Computed values

| compound | space group | functional | result |
|---|---|---|---|
| Ca₂PtBi | No. 123 | r2SCAN+rVV10 | Vzz at the Pt nucleus 10.1 ×10²¹ V/m²; quadrupole asymmetry parameter for platinum 0.00 |
| Au₂Ge₃ | No. 194 | DFT-r2SCAN | Vzz at the Au nucleus -3.50 ×10²¹ V/m²; quadrupole asymmetry parameter for gold 0.00; magnitude of CQ(Au) 46.3 MHz; highest Au NQR frequency 23.2 MHz |
| Hg₃HfSe₂Cl₆ | No. 14 | r2SCAN+rVV10 | Vzz at the Hf nucleus 2.49 ×10²¹ V/m²; magnitude of CQ(Hf) 203 MHz; highest Hf NQR frequency 41.6 MHz |
| IrAgZn₆ | No. 25 | DFT-r2SCAN | Vzz at the Ir nucleus 7.16 ×10²¹ V/m²; quadrupole asymmetry parameter for iridium 0.73; magnitude of CQ(Ir) 141 MHz; highest Ir NQR frequency 76.6 MHz |
| NaCd₂OsO₆ | No. 14 | DFT-r2SCAN | Vzz at the Os nucleus -13.6 ×10²¹ V/m²; quadrupole asymmetry parameter for osmium 0.91; magnitude of CQ(Os) 283 MHz; highest Os NQR frequency 160 MHz |
| Co₃Ni₄Ir₂ | No. 12 | DFT-r2SCAN | Vzz at the Ir nucleus 2.16 ×10²¹ V/m²; quadrupole asymmetry parameter for iridium 0.95; magnitude of CQ(Ir) 42.6 MHz; highest Ir NQR frequency 24.3 MHz |
| La2Y2Pt3 | I213 | DFT-r2SCAN | Vzz at the Pt nucleus 27.8 ×10²¹ V/m²; quadrupole asymmetry parameter for platinum 0.94 |
| K₄Ce₃InS₈ | No. 166 | r2SCAN+rVV10 | Vzz at the In nucleus 0.52 ×10²¹ V/m²; quadrupole asymmetry parameter for indium 0.00; magnitude of CQ(In) 9.78 MHz; highest In NQR frequency 1.63 MHz |